First-principles data

| crystal | symmetry | system | functional | remark | result |
|---|---|---|---|---|---|
| gaseous MoO2Cl(NMe2)⁺ | - | doublet, cation of: chloro(dimethylamido)dioxomolybdenum | ωB97X-D3(BJ) | - | Mo partial atomic charge (Hirshfeld) 0.99 e; Hirshfeld charge q(O) per atom -0.25 e; Cl partial atomic charge (Hirshfeld) -0.06 e; Hirshfeld partial charge of the N(CH3)2 ligand 0.56 e; net Hirshfeld spin population at the Mo site -0.01; Hirshfeld N_α − N_β for each O atom 0.02 |
| decomposition of surface-bound CH3CH(CH3)OH to surface-bound CH3CH(CH3)O and hydrogen adatom on Rh(111) | - | - | RPBE//rev-vdW-DF2 | - | activation energy from the adsorbed reactant 0.97 eV; transition-state energy relative to the gas-phase reactant 1.02 eV |
| single tungsten adatom on Ta(110) whose surface layer is a quarter Sn | - | - | transition-state theory on PBEsol with r2SCAN+rVV10's prefactor | not checked against measurements; the added element's arrangement is assumed | per-path rate constant for hopping in the lowest-barrier direction at 25 °C 4.9e-20 s⁻¹; per-path rate constant for hopping in the lowest-barrier direction at 100 °C 1.3e-13 s⁻¹; per-path rate constant for hopping in the lowest-barrier direction at 250 °C 2.8e-06 s⁻¹; per-path rate constant for hopping in the lowest-barrier direction at 400 °C 0.032 s⁻¹ |
| gaseous Bi(OMe) | - | name: methoxobismuth | B2GP-PLYP-D3(BJ)//ωB97X-D3(BJ) | the singlet is spin-contaminated, so the true gap is probably about twice this | S–T gap E_singlet − E_triplet (without ZPVE) 0.29 eV |
| adlayer of Cp on Si-terminated C54-TiSi2(111) | - | A = 1.36 nm² | rev-vdW-DF2 | the surface itself rearranges | work function at a coverage of 0.7 per nm² 4.27 eV; average Bader charge per adsorbate at a coverage of 0.7 nm⁻² -0.40 e; work function at a coverage of 5.1 per nm² 4.14 eV; average Bader charge per adsorbate at a coverage of 5.1 nm⁻² -0.63 e |
| pristine Ru(0001) | - | reaction Hf(NMe2)4 → C8H23HfN4* + H* (by C-H scission; Hf(NMe2)4 = tetrakis(dimethylamido)hafnium) at a full inhibitor layer of trichloro(propyl)silane (bound by Si(nPr)Cl3 → SiC3H7Cl* + 2 Cl*; 1.3 per nm²), less one molecule per cell,, A = 1.57 nm², P = 10 Pa | transition-state theory on rev-vdW-DF2//r2SCAN+rVV10 | not checked against measurements; the inhibitors move aside, over an unknown barrier; with estimated vibrations | log10 of the net rate per site in s⁻¹ at 150 °C, for this reaction in the absence of competing ones 4.1; log10 of the net rate per site in s⁻¹ at 250 °C, for this reaction in the absence of competing ones 4.1; log10 of the net rate per site in s⁻¹ at 350 °C, for this reaction in the absence of competing ones 4.0 |
| c-C5H5(a) → c-[CCHCHCHCH](a) + H(a) on RuAl(100) (Al-terminated) | - | - | rev-vdW-DF2 | not checked against measurements | Δ_rE for separately adsorbed species 0.40 eV |
| clean Si0.25Ge0.75(001)-2×1 | - | band of the symmetric Ge-H stretch of GeH3 bonded to Si (one mode per cell) at the reacting site after the step GeH4(g) → GeH3* + H* (at the two atoms of one dimer (bare Si and bare Si)), simulation cell of 2.5 nm² | r2SCAN+rVV10 | not checked against measurements; this method's intensities are noisy on Si and Ge, and weak ones by twofold or more; the product may have lower forms | absolute IR intensity A per cell (E-field perpendicular to the surface) 14 km/mol |
| NH2/NH-terminated amorphous Si3N4 (4.3 NH2/nm², 4.3 NH/nm²) | - | Mo(CO)6 adsorbed on a full inhibitor layer of 1,2,4-triazole (bound by triazole + NH2* → C2H2N3* + NH3; 3.4 per nm²), supercell area of 1.16 nm² | optB88-vdW//r2SCAN+rVV10 | not checked against measurements; one patch of a glass that a learned potential made; the slab has a lower form | adsorption energy of the intact molecule, negative when bound -0.80 eV |
| MgO:Be (rock salt, 4 Be_Mg in 16 f.u.) | - | one quasi-random cell, (001) film at -2% biaxial strain, space group P1, pseudocubic axes a ≤ b, single domain at 0 K and fixed strain | r2SCAN+rVV10 with PBEsol's Born charges and ε∞ | this method missed its lab check; r2SCAN+rVV10 misses the rise in permittivity seen in real (Be,Mg)O films | lowest principal static dielectric constant 7.81; intermediate principal value of the static permittivity tensor 9.09; largest eigenvalue of the static dielectric tensor 12.5 |
| amorphous In-Ga-Zn-O (In:Ga:Zn = 4:2:3) | - | O atom (bonded to 2 In and 2 Zn at 1.98 to 2.23 Å), defect-free, melt-quenched sample 2 | r2SCAN with semicore states | such values missed their lab check; a learned potential made the glass | NQCC C_Q for ¹⁷O 3.54 MHz |
| the gas-phase dissociative electron attachment e⁻ + TiF3 → TiF2⁻ + F | - | - | ωB97M-V//ωB97X-D3(BJ) | not checked against measurements | reaction threshold energy from thermochemistry at 0 K 5.22 eV |
| low-density a-InGaZnO4 model with ρ = 5.24 g·cm⁻³ | - | In atom (neighbours O at 2.08, 2.09, 2.16 and 2.16 Å; H at 1.87 Å; nearest metal Ga at 3.17 Å; 1.87 Å from the defect) at an O vacancy holding one H (charge +1; as H on metal; the missing O was bonded to 2 In and 1 Ga; nearest metals In at 2.0 Å, Ga at 2.0 Å, In at 2.1 Å, Ga at 3.0 Å and In at 3.5 Å) | HSE06 ΔSCF on r2SCAN geometries | not checked against measurements; a learned potential made the glass; without the cell's charged background, about 0.2 eV higher per unit of positive charge | In 3d BE shift vs. mean In BE of the defect-free film 0.14 eV |
| benzene adsorbed on hydroxylated α-Al2O3(0001), with 15.3 bridging OH per nm² | - | molecular adsorbate, areal density 0.73 nm⁻² | r2SCAN+rVV10 | - | net QTAIM charge of the adsorbate 0.03 e; adsorption-induced vacuum level shift -0.04 eV |
| the gas-phase dissociation CH2OH → CH2 + OH | - | parent molecule: hydroxymethyl radical | CCSD(T)//ωB97X-D3(BJ) | not checked against measurements | bond strength (BDE, 0 K) 4.49 eV |
| nickel silicide NiSi2 | - | {100}-microfaceted close-packed step (A step) on the (111) surface, fluorite-type, no reconstruction, one-trilayer-high step from the (113) vicinal surface, 5.5 Å wide terraces with full Si-Ni-Si termination, edge termination ranked third in stability by PBEsol at the midpoint of the chemical potential range, minimum coordination number 4 (on Ni), Si-deficient by 1 atom per period with respect to the crystal and its terraces | r2SCAN+rVV10 on rescaled PBEsol geometries | this method missed its lab check | E_step per period (μ halfway between the pure-element limits) 1020 meV; step line energy at the midpoint of the chemical potential range bounded by the pure elements 268.2 meV/Å; ledge energy per edge period in equilibrium with a pure nickel reservoir 748 meV; ledge energy per edge period in equilibrium with a pure silicon reservoir 1291 meV |
| the reaction Si2Cl6* → 2 SiCl3* on Si-terminated NbSi2(10-12) | - | - | harmonic transition-state theory on optB88-vdW//rev-vdW-DF2 | the same calculation in rev-vdW-DF2 missed its lab check on barriers; the path may rise further; only an estimate, as no saddle converged | base-10 logarithm of the forward reaction rate constant in s⁻¹ at 200 °C 8.4; base-10 logarithm of the forward reaction rate constant in s⁻¹ at 300 °C 9.0; base-10 logarithm of the forward reaction rate constant in s⁻¹ at 400 °C 9.5; log₁₀(k_−1/s⁻¹), reverse step, per site with θ = 1 for each reacting adsorbate, T = 300 °C -1.3; log₁₀ of the surface reaction probability per collision from the gas phase at 300 °C -2.6 |
| gas-phase reaction Ta(SiMe3)Cl4 → TaCl4 + SiMe3 | - | - | a collision-limit estimate on CCSD(T)//PBE0-D3(BJ) | not checked against measurements | log10(k∞,max/s⁻¹) at 200 °C -3.4; log10(k∞,max/s⁻¹) at 300 °C 0.5; log10(k∞,max/s⁻¹) at 400 °C 3.2 |
| gas-phase dissociative electron attachment e⁻ + PCl2(OEt) → PCl(OEt) + Cl⁻ | - | - | r2SCAN-D4//ωB97X-D3(BJ) | not checked against measurements | reaction threshold energy from thermochemistry at 0 K -0.03 eV |
| Si4O5N2 in non-crystalline form | - | reaction Si-N + H2O → Si-OH + H-N of one molecule with one Si-N bond, at one 1.84 Å bond picked for a low transition state and for a low product, with the attacked Si bonded to 3 O and 1 N, and the leaving N to 3 Si at angles of 110° and 142° to the bond | r2SCAN on r2SCAN+rVV10 geometries | the same calculation in r2SCAN+rVV10 missed its lab check on reaction energies; a learned potential made the glass | energy of reaction from the separated gas molecule and glass, negative when energetically favored -2.39 eV |
| exchange reaction HF + [MoO(OH)4]⁻ ⇌ H2O + [MoOF(OH)3]⁻ in aq. solution | - | - | ωB97M-V/SMD//B3LYP-D4 with 12 explicit outer waters | not checked against measurements, and ωB97M-V/SMD's mean absolute error on binding constants is 1.8 log units | log_10 K (25 °C) 2.9; Δ_rG° at 25 °C -16.7 kJ mol⁻¹ |
| pristine W(110) | - | reaction SiH3(NiPr2) → SiH2(NiPr2)* + H* (SiH3(NiPr2) = (diisopropylamino)silane) at a full inhibitor layer of butanethiol (bound by BuSH → C4H9* + S* + ½ H2; 2.7 per nm²), less one molecule per cell,, supercell area of 1.48 nm² | r2SCAN+rVV10 | not checked against measurements | reaction energy to the adsorbed products, relative to the separated reactants -3.19 eV |
| tantalum nitride TaN | Fm-3m, No. 225 | vacancies created by randomly removing Ta atoms, c = 12.0/100 per lattice site, or 24% relative to Ta sites only | GGA-PBEsol | the perfect host distorts too | shortest Ta–Ta distance 2.77 Å; minimum interatomic distance r_min for Ta-N pairs 1.83 Å; shortest N–N distance 2.64 Å |
| gas-phase dissociative electron attachment e⁻ + AlCl3(py) → AlCl2(py)⁻ (as loosely held pieces) + Cl | - | py: pyridine | B2GP-PLYP-D3(BJ)//ωB97X-D3(BJ) | not checked against measurements; a ground state's spin is unsure | reaction threshold energy from thermochemistry at 0 K 4.05 eV |